formula  symmetry  case  theory  result
CsHf$_{2}$LaNi$_{3}$Te$_{6}$  P31m, #157  -  r2SCAN  density 5.68 g/cm³; energy above competing phases 80 meV/atom; cohesive energy 4.43 eV/atom
BiNa$_{2}$SbSe$_{4}$  P2$_{1}$/c, #14  -  r2SCAN, of the electrons alone, at long wavelengths  refractive index 3.050; birefringence 0.891
NiS  Fm$\bar{3}$m, #225  -  r2SCAN  shear modulus 13 GPa; Young's modulus 34 GPa
ordered Cd$_{0.5}$Zn$_{0.5}$O(110) surface  Pmn2$_{1}$, #31  -  r2SCAN  ionization potential 5.55 eV
ZnSc8Hf6N15  C2/m  (001) surface  r2SCAN  work function 2.56 eV
Al$_{2}$Te$_{3}$  Cmc2$_{1}$, #36  gap: HSE06, wavelength: 589, thickness: 500  r2SCAN with independent particles and HSE06's gap, at long wavelengths  long-wave refractive index by independent particles 2.74; long-wave birefringence by independent particles 0.151
BaHf$_{2}$S$_{6}$Sn  Pmn2$_{1}$, #31  -  HSEsol  energy of formation -1.64 eV per atom
chalcopyrite As$_{2}$BeSn  -  -  r2SCAN  energy of formation -0.25 eV per atom
chalcopyrite As$_{2}$GeZn(110) surface  -  -  r2SCAN+rVV10  ionization potential 5.18 eV
Cu$_{3}$Mn$_{3}$S$_{8}$  R$\bar{3}$m, #166  -  r2SCAN  density 4.30 g/cm³; energy above competing phases 23 meV/atom; cohesive energy 3.85 eV/atom; states at Fermi level 0.33 per eV per atom
Ge$_{3}$Mg$_{2}$O$_{8}$  P6$_{3}$mc, #186  -  r2SCAN  net moment 0.00 μB per atom
Be4SiP4  P-43m  (110) surface  r2SCAN  ionization potential 5.24 eV
Co$_{2}$MgO$_{4}$  R3m, #160  -  r2SCAN  energy of formation -1.78 eV per atom
Rb6ZnTl6Sn6  R-3  -  r2SCAN  net moment 0.00 μB per atom
Al$_{4}$Bi$_{2}$InSb$_{3}$(10$\bar{1}$4) surface  R3m, #160  -  r2SCAN+rVV10  surface energy 0.80 J/m²
AsSbSe$_{3}$  R3m, #160  -  r2SCAN+rVV10  energy of formation -0.17 eV per atom